solid Sm(hfac)3(C3H4N2)2 (C3H4N2 has SMILES c1cn[nH]c1), molecular solid crystallizing in P21/c, primitive cell containing 4 formula units
functional: rev-vdW-DF2
mean Sm-O bond length: 2.410 Å
mean Sm-N bond length: 2.543 Å
shortest intermolecular F-C contact: 2.89 Å
shortest intermolecular F-H contact: 2.42 Å
shortest intermolecular F-N contact: 2.96 Å
shortest intermolecular Sm-F contact: 4.07 Å